Simulation summary

Task: estimate the GGA-PBEsol result for the (001) surface plane of CoSeS (space group P2$_1$3) (8.3 Å slab).
Answer: surface energy γ 0.57 J m-2

Task: estimate the GGA-PBEsol result for the (100) surface plane of yttrium copper oxide (Y$_2$Cu$_2$O$_5$) (space group C2/m) (22.9 Å slab).
Answer: surface energy γ 0.71 J m-2